GaMoO4 (space group I41md); r2SCAN+U; band gap pressure coefficient: -15.0 meV/GPa; computed derivative of the band gap with respect to ln V: 3.31 eV; logarithmic derivative of the magnetic moment with respect to volume: 0.51; B: 221 GPa